Simulation summary

Cu2O(100) (native Cu oxide model, 5.6 bridging OH/nm²) vs. a-SiO2 (4.1 OH/nm²), initial uptake of HfCl4 after the inhibitor (dimethylamino)trimethylsilane (100 Pa; a layer with a one-molecule gap in each cell wherever it stays), 10 Pa precursor partial pressure by transition-state theory on rev-vdW-DF2//r²SCAN+rVV10 (no better than guessing on published processes) (remark: this method missed its lab check on sticking probabilities; first steps on ideal surfaces, not a film's selectivity; one patch of a glass that a learned potential made; the limits are for a further step that takes 1 s or no time; the slab has a lower form; this approach missed its lab check on selectivity; uptake on SiO2 may be too high) -> lower limit of log10(uptake rate on oxidized Cu / uptake rate on SiO2) at 250 °C 1.1, upper limit of lg(R_Cu,ox/R_SiO2) at T = 250 °C 3.4